DFT results

added helium atom in amorphous Ti42Si8N50, averaged over the simulated samples by r²SCAN (remark: not checked against measurements; a cell of the glass isn't fully settled; a most stable site has a host atom moved to another place, and a lower one may have been missed; a learned potential made the glass) => zero-point correction to the solution energy at the most stable site (from He gas) 0.05 eV